We ran HSE on lanthanum zirconate (C2/m) ((001) plane strained biaxially by +3%, remaining dimensions unchanged) and found that its mean NN distance is 2.081 Å, its smallest first-neighbour distance of oxygen is 1.989 Å and its d_max from O to its first coordination shell is 2.055 Å.
We ran HISS on TiPbH4 (R-3m) and found that its calculated bandgap energy is 0.00 eV.
When V2Ti3N4 (C2/m) (4 GPa) is calculated with GGA-PBEsol, the bulk elastic modulus is 274 GPa.
When Nb2ScO6 (P2_1) (-1% uniaxial deformation along [100]) is calculated with PBEsol+DMFT, the largest long-lived d-shell local moment in the paramagnetic state is 0.224 Bohr magnetons, the largest instantaneous d-shell magnetic moment is 1.413 Bohr magnetons and the mass enhancement m*/m is 1.281.
We ran GGA-PBEsol on Zn4FeTi5 (P4/mmm) (remark: without LO-TO splitting) and found that its highest-frequency Γ mode without LO–TO splitting is 296 1/cm.
We ran rVV10 on U2NBiSe2 (P-4m2) and found that its ΔEf is -0.46 eV per atom.
When Pt2SnV2S10 (Cm) is calculated with r2SCAN+D3(BJ), the net magnetization is 0.14 Bohr magnetons per atom.
We ran PET-OMat-S (machine-learned potential) on Ti3MoCo3Al (P-6m2) and found that its average volume per atom is 13.9 Å³/atom.
When Ga2Al2InSb5 (Cm) (Cm ordering) is calculated with r²SCAN, the me* is 0.06 m₀.
When La2BaO4 (Cmcm) is calculated with r²SCAN (remark: doubtful), the harmonic average of the effective mass of holes over crystal directions is 1.758 m₀.
We ran rSCAN on stannite Cu2CdSnSe4 (I-42m) (remark: doubtful: it includes the strain energy of another functional's geometry) and found that its ΔEf is -0.45 eV per atom.
When B4 magnesium sulfide (starting prototype: wurtzite) is calculated with GGA-PBEsol, the bulk elastic modulus is 58 GPa. Measurements on MgS (Fm-3m) find a bulk modulus of 78.9 GPa.